Calculations on MnTiSiO5 [P-1] with r2SCAN+U, with HSE06's ε∞ yield a static dielectric constant of 46.6.
With DFT-PBEsol, we obtain for Sn₂AsS [R3̄m, #166] a calculated band gap of 0.00 eV.
Calculations on the (001) surface of NaPrSnSe3 [Imm2] with r2SCAN+rVV10 (remark: may be polar) yield a surface energy of 0.47 J/m².
Calculations on In₄Al₁₅BAs₂₀ [P1, #1] with DFT-HSE06 yield a calculated band gap of 2.06 eV.
Calculations on Sn₄PS₂Cl [C2, #5] with DFT-HSE06 yield a calculated least direct gap of 1.05 eV.
Calculations on NaZrSe₂ [R3̄m, #166] with DFT-r2SCAN yield a formation energy of -1.54 eV per atom.
Calculations on Gd₂Ir₃Zn(011̄5) surface [R3̄m, #166] with DFT-r2SCAN yield a work function of 3.67 eV.
With r2SCAN+rVV10, we obtain for YB [P6₃/mmc, #194] a density of 4.84 g/cm³, an energy above competing phases of 60 meV/atom, a cohesive energy of 5.75 eV/atom and a states at Fermi level of 0.73 per eV per atom.
With DFT-r2SCAN, we obtain for LiVRhIn [F4̄3m, #216] a volume of 14.7 Å³ per atom.
Calculations on TiNbO₄ [P1̄, #2] with r2SCAN+U yield a density of 5.02 g/cm³.
Calculations on Sc₂GaAl₅ [P4/mmm, #123] with r2SCAN+rVV10 yield a bulk modulus of 94 GPa.
Calculations on SrCaO₂ [P4/mmm, #123] with DFT-r2SCAN yield a calculated band gap of 3.86 eV.
Calculations on ThAu₂Sn [Fm3̄m, #225] with DFT-r2SCAN yield a net magnetic moment of 0.00 μB per atom.
Calculations on zinc-blende cadmium selenide [F4̄3m, #216] (wavelength: 630, thickness: 500, diameter: 5, bias: 0, gap: HSE06, bands: semilocal, shift: 0.39) with HSE06, with r2SCAN's spin-orbit correction and a shift set by hand (remark: with an input set by hand) yield a calculated band gap in the photodiode of 1.75 eV.
Calculations on TlBa₂TaO₆ [Fm3̄m, #225] with G0W0@r2SCAN, with spin-orbit coupling where it matters, averaged at 300 K, over all directions yield a mean electron mass by G0W0 of 0.34 mₑ.
Calculations on SiB₂O₅ [C2, #5] (temperature: 300) with DFT-HSE06 yield a lattice thermal conductivity along c at 300 K by the Boltzmann equation in HSE06 of 47.53 W/(m K).